Q: What does PBEsol+DMFT give for V2Fe3Al in P4/mmm?
A: The calculated band gap Eg is 0.0 eV.

Q: What does MACE-MPA-0+D3(BJ) (machine-learned potential) give for HfPd2O6 in P-31m?
A: The K0 is 202 GPa.

Q: What does AM05 give for TlLiHgTe2 in I-4m2?
A: The ΔHf is -0.5 eV/atom.

Q: What does r2SCAN give for Au2CdSiSe2Te2 in Fmm2 (remark: without LO-TO splitting)?
A: The highest optical phonon frequency at Γ is 356 cm-1.

Task: estimate the PBEsol result for Pt6Co5Si in Cmmm.
Answer: ΔHf -0.2 eV/atom

Task: estimate the BLYP result for RhIrNi2Al4 in Pmm2.
Answer: cell volume per atom 14 Å³ per atom

Q: What does r2SCAN give for MgAs4O8 in P-1?
A: The median energy of optical transitions is 7.274 eV.

Q: What does WC give for Al3SiCP2N in Cm (remark: doubtful: it includes the strain energy of another functional's geometry)?
A: The ΔE relative to the Pm ordered structure (62% unlike pairs) is 154.2 meV per atom.